DFT results

| crystal | symmetry | case | method | Seebeck coefficient with 10²⁰ holes per cm³ at 600 K from the bands alone [μV/K] | conductivity mass with 10²⁰ holes per cm³ at 600 K [mₑ] | complexity factor with 10²⁰ holes per cm³ at 600 K | peak power factor with holes at 600 K for 10 fs [μW/(cm K²)] | peak power factor with holes at 600 K for 10 fs along the best axis [μW/(cm K²)] | ratio of the best axis's peak power factor with holes at 600 K to the worst axis's at that doping |
|---|---|---|---|---|---|---|---|---|---|
| Cs2KAu3Sb2 | R-3m | temperature: 600, bands: hse06, doping: 20 | Boltzmann transport at a constant relaxation time (r2SCAN's bands fitted to HSE06's, with spin-orbit coupling) | 291 | 0.96 | 3.5 | 33.6 | 36.0 | 1.1 |
| PbTe | R-3m, no. 166 | temperature: 600, bands: hse06, doping: 20 | Boltzmann transport at a constant relaxation time (r2SCAN's bands fitted to HSE06's, with spin-orbit coupling) | 166 | 0.44 | 2.3 | 60.8 | 128.4 | 4.3 |
| LuLiTe₂ | P-3m1, no. 164 | temperature: 600, bands: hse06, doping: 20 | Boltzmann transport at a constant relaxation time (r2SCAN's bands fitted to HSE06's, with spin-orbit coupling) | 169 | 0.48 | 2.1 | 17.9 | 21.1 | 1.8 |
| NaH | P6₃/mmc, no. 194 | temperature: 600, bands: hse06, doping: 20 | Boltzmann transport at a constant relaxation time (r2SCAN's bands fitted to HSE06's, with spin-orbit coupling) | 347 | 1.52 | 3.4 | 42.0 | 90.5 | 5.1 |